Calculated properties

Hf3ZrCN3 (Amm2)
functional: DFT-PBE
E_f: -1.55 eV atom⁻¹